DFT results

Within DFT (PBEsol), Al<sub>2</sub>Ni (Cmcm) is found to have a mass per unit volume of 4.752 g cm⁻³, a mean nearest-neighbour distance of 2.517 Å, a unit cell dimension a of 3.497 Å, a lattice parameter b of 11.59 Å, a c of 3.884 Å and an average of the 12 shortest interatomic distances from the Ni site of 2.658 Å.
rock-salt magnesium sulfide (Fm-3m) (5 GPa) was studied in DFT (PBE), where its hole conductivity effective mass (directional harmonic mean) equals 0.507 mₑ.